Simulation summary

We ran ωB97M-V//PBE0-D3(BJ) on the gas-phase reaction TaH5 + H2S → TaH4(SH) + H2 (remark: not checked against measurements; the reactants first form a complex; the barrier from the reactants' complex may be much higher) and found that its apparent enthalpy barrier of the single step at 298 K, relative to infinitely separated reactants is -4.7 kJ/mol, its one-step Gibbs free energy barrier at 298 K and 1 bar relative to the separated reactants is 38 kJ/mol, its one-step Gibbs free energy barrier at 500 K and 1 bar relative to the separated reactants is 66 kJ/mol and its one-step Gibbs free energy barrier at 700 K and 1 bar relative to the separated reactants is 95 kJ/mol.

We ran HSE06 on r²SCAN geometries on a Ga atom (bonded to 4 O; to 6 O without the defect; 2.93 Å from the defect) at interstitial H (charge +1; as a hydroxyl; nearest metals Ga at 2.5 Å, Ga at 2.6 Å, Ga at 2.9 Å, Ga at 3.0 Å and Ga at 3.3 Å) in glassy Ga$_{2}$O$_{3}$ (remark: such values missed their lab check; a learned potential made the glass) and found that its NQCC C_Q for Ga-71 is -21.7 MHz.

We ran rev-vdW-DF2 on an ordered monolayer of the alcohol C18H38O (R-OH → RO* + ½ H2, R = octadecyl) on bare Mo(110) (4.09 molecules per nm², 2 per cell) (remark: this kind of calculation missed its lab check; such tilts were far too large) and found that its tail tilt ⟨θ⟩ from the surface normal is 43.5 °.

We ran BEEF-vdW on rescaled rev-vdW-DF2 geometries on one Mo atom filling a single Ti vacancy 4.7 Å beneath the Si-terminated (111) facet of TiSi$_{2}$ (C54) (lattice constants ordered a < b < c) (remark: the same calculation in rev-vdW-DF2 missed its lab check on pure metals; the clean surface is partly reconstructed) and found that its substitution energy of Mo for Ti relative to bulk Mo and bulk Ti is 0.30 eV.

We ran B2GP-PLYP-D3(BJ)//ωB97X-D3(BJ) on the gas-phase reaction e + CH$_{3}$CHF$_{2}$ → CH$_{3}$CHF + F⁺ + 2e (parent molecule: 1,1-difluoroethane) (remark: this method's mean absolute error is over its lab check's limit) and found that its thermodynamic threshold (T = 0 K) is 22.44 eV.

We ran transition-state theory on ωB97M-V//r²SCAN+rVV10 on the reaction O-H* + SnCl4 → O-SnCl3* + HCl on amorphous HfO$_{2}$ surface with an OH density of 6.7 nm⁻² (lateral cell area 1.19 nm², under 10 Pa of gas) (remark: r2SCAN+rVV10 missed its lab check on sticking probabilities; a lower path may exist; one patch of a glass that a learned potential made; the saddle may be that of another motion) and found that its log10 of the net turnover frequency in s⁻¹ at 150 °C, neglecting competing reactions is -3.8, its log10 of the net turnover frequency in s⁻¹ at 250 °C, neglecting competing reactions is -0.5, its log10 of the net turnover frequency in s⁻¹ at 350 °C, neglecting competing reactions is 1.8 and its log10 of the net turnover frequency in s⁻¹ at 450 °C, neglecting competing reactions is 3.3.

We ran ωB97X-D3(BJ) on the transition state of the gas-phase ligand metathesis of VOCl$_{3}$ with Al(CH$_{3}$)$_{3}$ yielding VO(CH$_{3}$)Cl$_{2}$ and Al(CH$_{3}$)$_{2}$Cl (reaction path with spin multiplicity 1) and found that its length of the forming Al–Cl bond is 3.25 Å and its BO_Mayer(Al–Cl) of the forming bond is 0.05.

We ran r2SCAN on an O atom (bonded to 1 In and 2 Ga; 3.01 Å from the defect) at interstitial H (charge -1; as a hydroxyl; nearest metals Zn at 2.5 Å, Ga at 2.8 Å, In at 2.9 Å, Zn at 3.0 Å and Ga at 3.1 Å) in a-InGaZnO$_{4}$ cooled at a rate of 270 × 10¹² K/s (remark: such values missed their lab check; a learned potential made the glass; metals trap two of the electrons, and in HSE06 such forms are almost never as stable as charge +1; includes a lasting rearrangement of the glass) and found that its ¹⁷O C_Q is 5.07 MHz and its EFG asymmetry parameter η is 0.33.

We ran B2GP-PLYP-D3(BJ)//ωB97X-D3(BJ) on gaseous PtBr(CO) (name: bromo(carbonyl)platinum) (remark: not checked against measurements) and found that its vertical ionisation energy (VIE) is 9.72 eV, its adiabatic ionization energy (AIE) is 9.54 eV and its vertical photodetachment energy of the anion is 3.93 eV.

When interstitial Zn in zinc-blende GeSi (F-43m) (ordered model, neutral, 1e20 defects/cm³) is calculated with PBEsol (partly with r²SCAN force constants) + T-matrix and Boltzmann transport (remark: the same calculation in r2SCAN missed its lab check; from a small supercell, whose images affect the defect strongly; the real, disordered material conducts heat much less well), the relative decrease in lattice thermal conductivity κ$_{L}$ at room temperature is 57 % and the thermal resistivity increment ΔW (300 K) is 12 m K/kW.

When gaseous SnMe3(NHMe) (name: trimethyl(methylamido)tin) is calculated with PBE0-D3(BJ)//ωB97X-D3(BJ) (remark: not checked against measurements), the vertical ionisation energy (VIE) is 7.92 eV and the adiabatic ionization energy (AIE) is 7.28 eV.

When a surface Al atom (bonded to 6 Ru and 3 Al, and to O of the adsorbate; level with the adsorbate-free surface's top heavy atom; one of 2 alike) beside intact adsorbed acetone on pristine RuAl(110) (adsorption density 1.00 nm⁻²) is calculated with PBEsol ΔSCF on r²SCAN+rVV10 geometries (remark: its lab check passed, but had no case like this), the ΔE$_{B}$(Al 2p3/2) relative to the substrate line is 0.63 eV.